InSc3O6 (Pc) was studied in DFT-PBEsol (remark: doubtful: it includes the strain energy of another functional's geometry), where its energy relative to the composition-weighted average of In2O3 and Sc2O3 in their Pbcn forms equals 11.96 meV per atom.